formula, symmetry, system, functional, remark, result
La-Ti-Pd compound La3TiPd12, "P4/mmm, no. 123", "neutral point defect Vac_{Pd} (site 5 of 5), cell size N_atoms = 32", PBEsol, -, N(E) within ~0.4 eV of E_F 0.289 states/eV per atom
lanthanum manganese rhodium antimonide (La2MnRh3Sb4), "P-4m2, no. 115", "neutral point defect Sb_{Rh} (4-fold site), cell size N_atoms = 30", PBEsol, -, N(E) within ~0.4 eV of E_F 0.538 states/eV per atom; spin polarization around the Fermi energy -21.69 %; net spin magnetization integrated over the cell 10.36 μB; maximum atom-resolved spin moment 3.523 μB
Pt-Ga-Al compound Pt6GaAl, "P4/mmm, no. 123", -, r2SCAN, -, N(E) within ~0.4 eV of E_F 0.561 states/eV per atom
silver manganese aluminum sulfide (Ag2MnAlS4), "I-4, no. 82", "neutral point defect Vac_{Ag} (site 1 of 2), cell size N_atoms = 32", r2SCAN, "doubtful: the average over energy may be far from the value at the Fermi level itself, and can even change the other way", N(E) within ~0.4 eV of E_F 0.373 states/eV per atom
Sr-Ca-Pt compound SrCa3Pt8, "Cm, no. 8", "point defect Ba_{Ca} (next to 1 Ca, 12 Pt and 3 Sr), 1/9 substitution", r2SCAN, -, N(E) within ~0.4 eV of E_F 0.522 states/eV per atom
Mg-Mn-Pt compound Mg5MnPt6, "Immm, no. 71", -, optB86b-vdW, -, N(E) within ~0.4 eV of E_F 0.260 states/eV per atom; spin polarization around the Fermi energy -5.11 %; maximum atom-resolved spin moment 3.786 μB
LaAg3Zn2, P63/mmc, -, r2SCAN, -, N(E) within ~0.4 eV of E_F 0.458 states/eV per atom
molybdenum hemicarbide, "P-31m, no. 162", -, r2SCAN-L, -, N(E) within ~0.4 eV of E_F 0.699 states/eV per atom
Ta-Ir-Cu compound TaIr2Cu, "I4/mmm, no. 139", "point defect Ru_{Ir}, 1/16 substitution", PBEsol, -, N(E) within ~0.4 eV of E_F 0.623 states/eV per atom
Ge3Sb2Se3Te3, "P1, no. 1", "neutral point defect O_{i}, cell size N_atoms = 33", PBEsol, -, N(E) within ~0.4 eV of E_F 0.280 states/eV per atom
scandium vanadium boride (ScV3B8), "P6/mmm, no. 191", "neutral point defect Va_{Sc}, cell size N_atoms = 48", HSE06, -, N(E) within ~0.4 eV of E_F 0.241 states/eV per atom
Pd-Cu-Ga compound Pd3CuGa2, "C2/c, no. 15", -, BEEF-vdW, -, N(E) within ~0.4 eV of E_F 0.264 states/eV per atom
cobalt nickel oxide (Co3Ni2O8), "C2/m, no. 12", -, r2SCAN, -, N(E) within ~0.4 eV of E_F 0.423 states/eV per atom; spin polarization around the Fermi energy 14.13 %; maximum atom-resolved spin moment 1.434 μB
Zr5Pb3O, P63/mcm, -, HSE03, -, N(E) within ~0.4 eV of E_F 0.469 states/eV per atom
Pd-Ni compound Pd4Ni, "R-3m, no. 166", "neutral point defect Vac_{Ni}, cell size N_atoms = 35", PBEsol, -, N(E) within ~0.4 eV of E_F 1.543 states/eV per atom; spin polarization around the Fermi energy -27.96 %; net spin magnetization integrated over the cell 12.99 μB; maximum atom-resolved spin moment 0.936 μB
Ta-Ir compound TaIr, "Pmma, no. 51", "point defect Cr_{Ir} (site 1 of 2), 1/12 substitution", r2SCAN+SOC, -, N(E) within ~0.4 eV of E_F 0.756 states/eV per atom
Ca2Ni6GeC, "R-3m, no. 166", -, HSE06, -, N(E) within ~0.4 eV of E_F 0.352 states/eV per atom
MgMn2Pd5, C2/m, "Zn substituting for Pd (next to 2 Mg, 4 Mn and 6 Pd), 1 in 20", PBEsol, doubtful: it relaxed to a cell whose proportions differ from the given one's by over 8%, N(E) within ~0.4 eV of E_F 0.494 states/eV per atom; spin polarization around the Fermi energy 0.08 %; net spin magnetization integrated over the cell 0.447 μB; maximum atom-resolved spin moment 3.704 μB
tantalum selenide (TaSe4), "C2/c, no. 15", "neutral point defect Se_{Ta}, cell size N_atoms = 30", HSE06, -, N(E) within ~0.4 eV of E_F 0.200 states/eV per atom
zirconium ruthenium telluride (Zr6RuTe2), "P31m, no. 157", "point defect Cl_{Te}, 1/6 substitution", PBEsol, -, N(E) within ~0.4 eV of E_F 0.827 states/eV per atom
Hf-Rh-Ni compound HfRhNi2, "P4/mmm, no. 123", -, r2SCAN, -, N(E) within ~0.4 eV of E_F 0.535 states/eV per atom; spin polarization around the Fermi energy -49.25 %; maximum atom-resolved spin moment 0.348 μB
Sr5Tl3, Fmmm, "Sn substituting for Tl (10-fold site), 1 in 12", BEEF-vdW, -, N(E) within ~0.4 eV of E_F 1.077 states/eV per atom
Pd2Ni, C2/m, "Au substituting for Pd (12-fold site), 1 in 24", r2SCAN, -, N(E) within ~0.4 eV of E_F 0.820 states/eV per atom; spin polarization around the Fermi energy -57.43 %; net spin magnetization integrated over the cell 18.97 μB; maximum atom-resolved spin moment 1.152 μB
Sn4Ge3Si3, "Cm, no. 8", -, AM05, -, N(E) within ~0.4 eV of E_F 0.171 states/eV per atom
Ag2V3S6Te, "P-62m, no. 189", "point defect N_{S} (4-fold site), dopant: N, 16.7%", AM05, -, N(E) within ~0.4 eV of E_F 0.507 states/eV per atom
titanium diboride, "P-3m1, no. 164", "point defect Zr_{Ti}, 1/18 substitution", r2SCAN+rVV10, -, N(E) within ~0.4 eV of E_F 0.129 states/eV per atom
δ′-niobium(III) nitride, "P63/mmc, no. 194", -, r2SCAN, -, N(E) within ~0.4 eV of E_F 0.192 states/eV per atom
Zr-Ti-Al compound ZrTi2Al5, "I4/mmm, no. 139", "point defect Sn_{Al} (next to 8 Al and 4 Zr), 1/25 substitution", r2SCAN, -, N(E) within ~0.4 eV of E_F 0.483 states/eV per atom
Cu3SbTe4, "I-42m, no. 121", -, HISS, -, N(E) within ~0.4 eV of E_F 0.121 states/eV per atom
zirconium iron arsenide (Zr6FeAs2), "P-62m, no. 189", -, HSE06, -, N(E) within ~0.4 eV of E_F 0.647 states/eV per atom; Hill-averaged shear modulus G_H 84.19 GPa; modulus of elasticity (Hill average) 208.7 GPa; c11 239.4 GPa; c12 88.22 GPa; c13 80.44 GPa
MnTi3C2As2, "P3m1, no. 156", -, HSE06, -, N(E) within ~0.4 eV of E_F 0.313 states/eV per atom; spin polarization around the Fermi energy -25.91 %; maximum atom-resolved spin moment 3.029 μB
yttrium gallium silicide (Y2GaSi2), "P4/mbm, no. 127", -, r2SCAN+SOC, -, N(E) within ~0.4 eV of E_F 0.338 states/eV per atom